compound; symmetry; system; functional; remark; result; experimental value
Sn3Se4; C2/m; (001) surface, 18.6 Å thick film; r2SCAN; -; density of electronic states g(E) within roughly 0.2 eV on either side of the Fermi level 0.364 states/eV per atom; -
InGa5Al2N8; P-4m2; O substituting for N (next to 1 Al and 3 Ga), 1 in 16; r2SCAN; doubtful; substitution energy E_sub -0.80 eV; -
Co3AgCu2; P3m1; (11-20) surface, 7.7 Å thick film; HSE06; doubtful: it includes the strain energy of another functional's geometry; E_surf 1.10 J/m^2; -
Mg5NiO6; C2/m; neutral O vacancy (site 2 of 2), 36-atom cell, from the pure elements; HSE06; doubtful: it includes the strain energy of another functional's geometry; defect formation enthalpy ΔHf 6.37 eV; -
TaMo3Se7Te; P3m1; neutral Mo vacancy (site 3 of 3), 36-atom cell; HSE06; -; density of electronic states g(E) within roughly 0.4 eV on either side of the Fermi level 0.363 states/eV per atom; -
Mg2Ge (magnesium germanide); P-62m; (10-10) surface, 18.5 Å thick film; r²SCAN+SOC; -; density of electronic states g(E) within roughly 0.2 eV on either side of the Fermi level 0.172 states/eV per atom; -
Sr2Zn4GeSi3; P-4m2; neutral O interstitial (O_{i}), relative to the pure elements, supercell of 30 atoms; SevenNet-l3i5 (machine-learned potential); -; defect formation enthalpy ΔHf -2.63 eV; -
CaYRh4Ge4; P4/mmm; Zr substitutional on Y (Zr_{Y}), site fraction 1/4; HSE06; -; substitution energy E_sub 1.19 eV; -
Mo2VReTe8; Imm2; neutral native Mo interstitial (Mo_{i}), 24-atom host supercell; r2SCAN; doubtful: the moment doesn't fit the electron count, so bands are partly filled on this k-mesh; "total spin magnetic moment of the cell 1 Bohr magnetons; largest on-site spin moment 1.488 Bohr magnetons"; -
Nb14RuPt; Cmmm; neutral Nb vacancy (site 4 of 6), 32-atom cell, from the pure elements; HSE06; doubtful: it includes the strain energy of another functional's geometry; defect formation enthalpy ΔHf 3.15 eV; -
ordered Hf0.25Zr0.75N; C2/m; C substitutional on N (C_{N}) (next to 1 Hf and 5 Zr), 25% C substitution; r2SCAN; -; "a 10.80 Å; b-axis lattice constant 3.248 Å; cell parameter along the c axis 5.643 Å; average of the 6 shortest interatomic distances from the doping site 2.285 Å; relative change in volume per atom 2.145 %"; -
Lu2Si2O7; P21/m; neutral O vacancy (site 3 of 5), 44-atom cell, from the pure elements; HSE06; -; defect formation enthalpy ΔHf 5.73 eV; -
YFe4As2; P42/mnm; -; PBEsol; -; net magnetic moment μ 0.35 μB/atom; -
ZrIn2Al; I4/mmm; (100) surface, 8.2 Å thick film; LDA; doubtful; density of electronic states g(E) within roughly 0.2 eV on either side of the Fermi level 0.756 states/eV per atom; -
chalcopyrite CuAlSe2; I-42d; -; HSE06; -; "calculated widest band gap in the vicinity of the Fermi level 2.309 eV; calculated electronic gap between occupied and empty levels 2.309 eV"; band gap 2.71 eV (chalcopyrite)
Fe2Pt; I41/amd; -; r2SCAN; -; "density of electronic states g(E) within roughly 0.4 eV on either side of the Fermi level 0.714 states/eV per atom; near-EF spin polarization -65.22 %; largest on-site spin moment 3.140 Bohr magnetons"; -